First-principles data

Compound  Space group  Case  Theory  Remark  Result
Co2LiSi  #225  -  AM05  -  density of states within about 0.2 eV of the Fermi level 0.608 states/eV per atom; mean Fermi velocity 3.696 10⁵ m/s
NbZr  #129  -  SOGGA  -  volume 20 Å³/atom
F6NO2Pt  #65  -  DFT-r2SCAN  doubtful: it includes the strain energy of another functional's geometry  formation energy -1.1 eV/atom
AlGa2Ti  #119  -  DFT-r2SCAN  -  density 5.756 g/cm³; mean distance to the nearest neighbour 2.661 Å; lattice constant a 3.764 Å; lattice constant c 8.729 Å; mean distance from the Ti site to its 12 nearest neighbours 2.808 Å
BiFTe  #186  -1% equibiaxial strain in (0001)  DFT-r2SCAN  -  lattice constant a 4.132 Å; lattice constant c 11.24 Å; density 7.105 g/cm³; mean distance to the nearest neighbour 2.689 Å; shortest distance from Bi to its first shell of neighbours 2.536 Å; longest distance from Bi to its first shell of neighbours 2.536 Å
Ni2CuPb  I4/mmm  -  DFT-HSE06  -  density of states within about 0.2 eV of the Fermi level 0.457 states/eV per atom; mean Fermi velocity 6.536 10⁵ m/s
Mn2CdHgS3Se  Pm  -  DFT-PBEsol  not the ground state  lowest optical phonon at the zone centre (negative if imaginary) 25.52 cm⁻¹
AgY3  #123  -  optB86b-vdW  -  density of states within about 0.4 eV of the Fermi level 1.371 states/eV per atom
Cl3IPbTl2  #8  -  DFT-PBEsol  -  formation energy -1.0 eV/atom
WCo3In2  P4/mmm  -  AM05  -  formation energy 0.1 eV/atom
Al4BInP6  #156  -  DFT-r2SCAN  -  hole mass (harmonic mean over directions) 0.338 m_e
IrMnNiV  #47  -  DFT-r2SCAN  doubtful; without LO-TO splitting  highest zone-center phonon frequency 280 cm-1